compound	case	functional	remark	H(298 K) − ΣH(free reactants, 298 K) [kJ/mol]
post-reactive complex for Ga(C2H5)3 + AlCl3 → Ga(C2H5)2Cl + Al(C2H5)Cl2 (ligand exchange, gas phase)	singlet	ωB97M-V//ωB97X-D3(BJ)	not checked against measurements	-147.6
intermediate of the gas-phase reaction Hf(MeCp)2(CH3)2 + HOSiH2OSiH2OH → Hf(OSiH2OSiH2OH)(MeCp)(CH3)2 + MeCpH	singlet, whose only reacting bonds are the old H-O and the new Hf-O and the new H-C; path: direct proton transfer from the second OH; second reactant: a molecular model of a pair of neighbouring silanols; surface modeled: silica; MeCpH: 1-methylcyclopentadiene	ωB97M-V//ωB97X-D3(BJ)	not checked against measurements	-57.0
post-reactive complex for ZrF4 + AlCl3 → ZrClF3 + AlCl2F (ligand exchange, gas phase)	singlet	PW6B95-D3(BJ)//ωB97X-D3(BJ)	not checked against measurements	-147.8
gas-phase TaBr5···AlCl3 adduct formed prior to ligand exchange to TaBr4Cl and AlBrCl2	singlet	PW6B95-D3(BJ)//ωB97X-D3(BJ)	not checked against measurements	-59.8
the product complex of the gas-phase ligand exchange MoO2Br2 + AlI3 → MoO2BrI + AlBrI2	singlet	ωB97M-V//ωB97X-D3(BJ)	not checked against measurements	-88.7
product complex of the gas-phase protolysis WH2Cp2 + N2H4 → WH2(NH2NH)Cp + CpH	singlet	ωB97M-V//ωB97X-D3(BJ)	not checked against measurements	68.1
post-reactive complex for ZrF4 + Al(CH3)3 → Zr(CH3)F3 + Al(CH3)2F (ligand exchange, gas phase)	singlet	PW6B95-D3(BJ)//ωB97X-D3(BJ)	not checked against measurements	-129.6
the reactant complex of the gas-phase oxidative addition MoCp(CO)(NO) + Si2H6 → Mo(SiH3)2Cp(CO)(NO)	singlet	PW6B95-D3(BJ)//ωB97X-D3(BJ) (ωB97X-V for some structures)	not checked against measurements	-156.7
reactant complex of the gas-phase ligand exchange Mo(CH2CHCH2)Cp(CO)2 + AlH3 → MoH(CH2CHCH2)(CO)2 + AlH2Cp	singlet	PW6B95-D3(BJ)//ωB97X-D3(BJ)	not checked against measurements	-59.5
product complex of the gas-phase ligand exchange Rh(cod)Cp + AlH3 → RhH(cod) + AlH2Cp	singlet; cod: 1,5-cyclooctadiene	ωB97M-V//ωB97X-D3(BJ)	not checked against measurements	-85.6
product complex of the gas-phase reaction Zr(N(CH3)2)4 + HOSiH2OSiH2OH → Zr(OSiH2OSiH2OH)(N(CH3)2)3 + HN(CH3)2	singlet; path: proton relay through the neighboring OH; second reactant: a molecular model of a pair of neighbouring silanols; surface modeled: silica	r2SCAN-D4//ωB97X-D3(BJ)	not checked against measurements	-177.6
post-reactive complex for TaCl5 + Zn(C2H5)2 → Ta(C2H5)Cl4 + Zn(C2H5)Cl (ligand exchange, gas phase)	singlet	PW6B95-D3(BJ)//ωB97X-D3(BJ)	not checked against measurements	-108.7
an intermediate of the gas-phase ligand exchange ScCl3 + AlH(CH3)2 → ScHCl2 + Al(CH3)2Cl	singlet, with both the old and the new bonds	r2SCAN-D4//ωB97X-D3(BJ)	not checked against measurements	-157.7
an intermediate of the gas-phase ligand exchange RhF6 + SiH2Cl2 → RhClF5 + SiH2ClF	quartet, whose only reacting bonds are the old Rh-F and the new Si-F, off the path	PW6B95-D3(BJ)//ωB97X-D3(BJ)	not checked against measurements	-92.3
intermediate in the gas-phase formation of Nb(CH3)F4 and Al(CH3)2F from NbF5 and Al(CH3)3 via ligand exchange	singlet, with both the old and the new bonds	ωB97M-V//ωB97X-D3(BJ)	not checked against measurements	-103.4
reactant complex of the gas-phase protolysis Ir(EtCp)(chd) + HCOOH → Ir(HCOO)(chd) + EtCpH	singlet; EtCpH: 1-ethylcyclopentadiene, chd: 1,3-cyclohexadiene	r2SCAN-D4//ωB97X-D3(BJ)	not checked against measurements	-30.8
post-reactive complex for Ir(CH2CHCH2)(CO)3 + Si2H6 → IrH(CO)3 + CH2CHCH2SiH2SiH3 (ligand exchange, gas phase)	singlet	ωB97M-V//ωB97X-D3(BJ)	not checked against measurements	-74.8
an intermediate of the gas-phase ligand exchange ScBr3 + BH3 → ScHBr2 + BH2Br	singlet, with both the old and the new bonds	ωB97M-V//ωB97X-D3(BJ)	not checked against measurements	-114.1
the product complex of the gas-phase ligand exchange Rh(CH2CHCH2)(CO)2 + SiH3N(CH3)2 → Rh(N(CH3)2)(CO)2 + SiH3CH2CHCH2	singlet	PBE0-D3(BJ)//ωB97X-D3(BJ)	not checked against measurements	85.3
product complex of the gas-phase protolysis Mo(CH2CHCH2)Cp(CO)2 + HCl → MoCpCl(CO)2 + CH3CHCH2	singlet	PW6B95-D3(BJ)//ωB97X-D3(BJ)	not checked against measurements	-76.6
the product complex of the gas-phase protolysis CoCp2 + HCOOH → Co(HCOO)Cp + CpH	doublet	PW6B95-D3(BJ)//ωB97X-D3(BJ)	not checked against measurements	19.3
the reactant complex of the gas-phase abstraction Ir(MeCp)(cod) + H → Ir(cyclo[CH2CH2CHCHCH2CHCHCH])(MeCp) + H2	doublet; cod: 1,5-cyclooctadiene	ωB97M-V//ωB97X-D3(BJ)	not checked against measurements	0.7
post-reactive complex for AlH(CH3)2 + BCl3 → AlH(CH3)Cl + BCl2CH3 (ligand exchange, gas phase)	singlet	r2SCAN-D4//ωB97X-D3(BJ)	not checked against measurements	-218.3
an intermediate of the gas-phase ligand exchange RhCl(CO)2 + Al(CH3)3 → Rh(CH3)(CO)2 + Al(CH3)2Cl	singlet, with both the old and the new bonds	PW6B95-D3(BJ)//ωB97X-D3(BJ)	not checked against measurements	-169.7
product complex for the gas-phase silylation reaction Rh(CH2CHCH2)3 + SiH2Cl2 → Rh(CH2CHCH2)2(SiHCl2) + CH3CHCH2	singlet	r2SCAN-D4//ωB97X-D3(BJ)	not checked against measurements	-102.7
reactant-side complex (SiCl3(CH2CH2CH3) + Si(NH2)(OSiH3)3 → SiCl2(NH2)(CH2CH2CH3) + SiCl(OSiH3)3, gas phase)	singlet; second reactant: a molecular model of an amino group on oxide; surface modeled: silicon oxynitride	ωB97M-V//ωB97X-D3(BJ)	not checked against measurements	-25.2
product complex of the gas-phase reaction Ru(cyclo[CHCHCHCHN])(EtCp) + SiH(NH2)3 → RuH(EtCp) + Si(NH2)3(cyclo[NCHCHCHCH])	singlet; second reactant: a molecular model of a hydride on nitride; surface modeled: silicon nitride	ωB97M-V//ωB97X-D3(BJ)	not checked against measurements	22.4
gas-phase complex formed between RhCl(CO)2 and (CH3)2NNH2 before protolysis releases HCl and leaves Rh(CH3N(CH3)NH)(CO)2	singlet	ωB97M-V//ωB97X-D3(BJ)	not checked against measurements	-161.5
gas-phase TiF4···AlH(CH3)2 adduct formed prior to ligand exchange to TiHF3 and Al(CH3)2F	singlet	PW6B95-D3(BJ)//ωB97X-D3(BJ)	not checked against measurements	-59.9
an intermediate of the gas-phase addition RuO4 + BH3 → RuH(O)3(BH2O)	singlet, with both the old and the new bonds	PBE0-D3(BJ)//ωB97X-D3(BJ) (ωB97X-V for some structures)	not checked against measurements	-50.8
gas-phase SiCl(CH3)3···BH3 adduct formed prior to ligand exchange to SiH(CH3)3 and BH2Cl	singlet	r2SCAN-D4//ωB97X-D3(BJ)	not checked against measurements	-30.9
Ni(PF3)3···NH3 precursor complex on the gas-phase oxidative-addition pathway to NiH(NH2)(PF3)3	singlet	PW6B95-D3(BJ)//ωB97X-D3(BJ)	not checked against measurements	-87.7